a-In–Ga–Zn–O with cation ratio In:Ga:Zn = 2:3:1, In atom (neighbours O at 2.09, 2.16 and 2.17 Å; nearest metal Zn at 3.15 Å; 2.15 Å from the defect) with the most spin in its sphere at an O vacancy with one H 3.0 Å away (charge 0; as H on metal; the missing O was bonded to 2 Ga and 1 Zn; the metals nearest to the vacant site are Zn at 2.1 Å, In at 2.1 Å, In at 2.5 Å, Ga at 3.2 Å and Ga at 3.6 Å) by LAK on r2SCAN geometries (remark: not checked against measurements; a learned potential made the glass; the isotropic part lacks core polarization; this form is never the stable one in HSE06) → isotropic part of the ¹¹⁵In hyperfine tensor 5862 MHz, ¹¹⁵In hyperfine interaction along the principal axis of weakest coupling 5773 MHz, ¹¹⁵In hyperfine interaction along the principal axis of second-strongest coupling 5782 MHz, ¹¹⁵In A-tensor principal value (largest by absolute value) 6033 MHz